[HISS] monoclinic HfO2 in P21/c, vacancy of O next to a vacancy of O, on the O site with 4 Hf neighbours at a mean 2.20 Å and the O site with 4 Hf neighbours at a mean 2.20 Å, net spin 1 μB at charge -1 and 0 μB at charge -2 (remark: the spin is unsure): mass-weighted lattice relaxation ΔQ between the -1 and -2 charge states = 2.01 amu^½ Å, largest atomic displacement between the -1 and -2 charge states = 0.08 Å
[RPBE//rev-vdW-DF2] the reaction O2* → 2 O* on Ir(111) precovered with 2.5 Me-amd per nm², 1.61 nm² cell, Me-amd: N,N'-dimethylacetamidinate: reverse barrier height, Eb,rev, from products at infinite separation on the surface = 1.81 eV
[r2SCAN ΔSCF on r2SCAN+rVV10 geometries] clean In₀.₅Ga₀.₅As(110), C atom (bonded to H and 2 C) of intact adsorbed acetylacetone (enol), adsorbed at an areal density of 0.69/nm² (remark: its lab check passed, but had no case like this; the alloy is an ordered stand-in; less sure, as electrons probably drifted into a level that the hole pulls down): C 1s binding energy (referenced to the vacuum level of the adsorbate-free surface, calibrated to one measured line) = 289.93 eV
[r2SCAN] yttrium platinum silicide (YPt₂Si₂) in #139 (remark: not checked against measurements; the lattice has imaginary phonons at 295 K in one or more functionals): ballistic conductance per unit area across the (001) plane = 0.730 ×10¹⁵ S/m², ballistic conductance per unit area across the (100) plane = 0.617 ×10¹⁵ S/m², ballistic conductance per unit area across the (110) plane = 0.601 ×10¹⁵ S/m², ballistic conductance per unit area across the (101) plane = 0.653 ×10¹⁵ S/m², ballistic conductance per unit area across the (111) plane = 0.622 ×10¹⁵ S/m², ⟨G/A⟩ in the ballistic limit, averaged over all plane normals = 0.669 ×10¹⁵ S/m²